According to DFT (r2SCAN), tetragonal titanium palladium antimonide (Ti3Pd4Sb4) (I-42m) has an elastic tensor component C11 of 155 GPa, an elastic tensor component C12 of 101 GPa, an elastic tensor component C13 of 97.4 GPa, an elastic tensor component C33 of 153 GPa, an elastic tensor component C44 of 50.0 GPa and an elastic tensor component C66 of 54.9 GPa.
According to r²SCAN+rVV10, tetragonal Sr5OSe4 (I4) has an elastic tensor component C16 of -7.5 GPa.